Simulation summary

With SevenNet-l3i5 (machine-learned potential), we obtain for Sc2Te3 (space group P21/m) a bulk elastic modulus of 30 GPa.
Calculations on ScInW2O8 (scandium indium tungsten oxide) (space group #164) with PET-OMat-S (machine-learned potential) yield a bulk elastic modulus of 32 GPa.
With r2SCAN, we obtain for ordered Cd0.75Zn0.25Se (space group #121) a bulk elastic modulus of 55 GPa.
Calculations on the Ba-Pt-Zn compound BaPtZn (space group #194) with HSE06 yield a bulk elastic modulus of 53 GPa.
Calculations on Ba3SrCu2Si4O14 (space group Cm) with PBEsol yield a bulk elastic modulus of 91 GPa.
Calculations on La2Zn2SiGe (space group #12) with r2SCAN yield a bulk elastic modulus of 79 GPa.
Calculations on NaHgPbSb (sodium mercury lead antimonide) (space group #216) with vdW-DF3-opt2 yield a bulk elastic modulus of 36 GPa.
Calculations on B4As3P (space group #215) with MACE-MPA-0 (machine-learned potential) yield a bulk elastic modulus of 174 GPa.